amorphous silicon calcium oxynitride (Si$_{0.68}$Ca$_{0.32}$O$_{0.609}$N$_{0.714}$) was studied in r2SCAN+rVV10 (remark: a learned potential made the glass), where its Cahill–Pohl κ$_{min}$ at 300 K equals 1.3 W/m·K, its Cahill–Pohl κ$_{min}$ in the high-temperature limit equals 1.6 W/m·K, its longitudinal acoustic (LA) sound velocity v$_{LA}$ equals 7.46 km s⁻¹ and its transverse sound speed c$_T$ equals 4.15 km s⁻¹.
amorphous Si$_9$N (mass density 2.528 g cm⁻³) was studied in r2SCAN+rVV10 (remark: a learned potential made the glass), where its Cahill–Pohl κ$_{min}$ at 300 K equals 1.1 W/m·K, its Cahill–Pohl κ$_{min}$ in the high-temperature limit equals 1.4 W/m·K, its longitudinal acoustic (LA) sound velocity v$_{LA}$ equals 7.97 km s⁻¹ and its transverse sound speed c$_T$ equals 4.43 km s⁻¹.
Within r2SCAN+rVV10, amorphous C-Si-N (40 at.% Si and 9 at.% N, balance C, mass density 2.881 g cm⁻³) (remark: a learned potential made the glass) is found to have a Cahill–Pohl κ$_{min}$ at 300 K of 1.7 W/m·K, a Cahill–Pohl κ$_{min}$ in the high-temperature limit of 2.7 W/m·K, a longitudinal acoustic (LA) sound velocity v$_{LA}$ of 10.7 km s⁻¹ and a transverse sound speed c$_T$ of 6.47 km s⁻¹.
amorphous Zr$_{0.51}$Ba$_{0.28}$Ti$_{0.21}$O$_{1.72}$ was studied in r2SCAN+rVV10 (remark: a learned potential made the glass), where its Cahill–Pohl κ$_{min}$ at 300 K equals 0.85 W/m·K, its Cahill–Pohl κ$_{min}$ in the high-temperature limit equals 0.95 W/m·K, its longitudinal acoustic (LA) sound velocity v$_{LA}$ equals 5.01 km s⁻¹ and its transverse sound speed c$_T$ equals 2.60 km s⁻¹.